{"formula": "gas-phase proton-transfer ligand exchange between Co(acac)2 and CH3OH forming Co(CH3O)(acac) + Hacac", "case": "Hacac: acetylacetone (enol), acac: acetylacetonate", "xc": "ωB97X-D3(BJ)", "Co-O distance (reacting bond in the first reactant) [Å]": 1.95, "Co-O Mayer bond order (reacting bond in the first reactant)": 0.97, "Hirshfeld charge on the Co in the first reactant [e]": 0.43, "H-O distance (reacting bond in the second reactant) [Å]": 0.96, "H-O Mayer bond order (reacting bond in the second reactant)": 0.98}
{"formula": "gas-phase protolysis Co(acac)2 + CH3CH(CH3)OH → Co(CH3CH(CH3)O)(acac) + Hacac", "case": "Hacac: acetylacetone (enol), acac: acetylacetonate", "xc": "ωB97X-D3(BJ)", "Co-O distance (new bond in the first product) [Å]": 1.78, "Co-O Mayer bond order (new bond in the first product)": 0.93, "Hirshfeld charge on the Co in the first product [e]": 0.45, "H-O distance (new bond in the second product) [Å]": 1.01, "H-O Mayer bond order (new bond in the second product)": 0.86}